First-principles data

formula; symmetry; case; functional; remark; result
Ag7Al; P-1, no. 2; -; HSE06 hybrid DFT; doubtful: it includes the strain energy of another functional's geometry; heat of formation -0.03 eV atom⁻¹
W2MoVTe8; P3m1; -1.5% biaxial strain in the (0001) plane; r2SCAN+rVV10; -; "maximum spin magnetic moment on a single atom 1.172 μB; strain energy per atom 5.725 meV/atom; mean in-plane stress (negative in compression) -2.377 GPa"
CsNa2TaSe3O; Cm; at 1 GPa; RS-DDH; -; calculated lowest direct bandgap 4.217 eV
PbNiC2O6; R-3m, no. 166; -; r2SCAN meta-GGA; -; "crystallographic density D_x 5.585 g cm⁻³; nearest-neighbor distance averaged over all atoms 1.519 Å; a 4.947 Å; unit-cell edge length c 16.24 Å; mean Ni-site bond distance (CN = 6) 2.030 Å"
Cd2SnSe3S; Cm; Cm order with 50% unlike pairs; DFT (PBEsol); -; heat of formation -0.41 eV atom⁻¹
ZrTi2SeS5; Cm, no. 8; -; rev-vdW-DF2; -; heat of formation -1.48 eV atom⁻¹
Sr2PdLiAs2; P-6m2; +1% uniaxial strain along [010], other dimensions held; OFR2; -; electronic DOS in a window of about ±0.2 eV centered on the Fermi energy 0.543 states/eV per atom
NbSn2; P6_422, no. 181; -; r2SCAN meta-GGA; -; electronic DOS in a window of about ±0.2 eV centered on the Fermi energy 0.543 states/eV per atom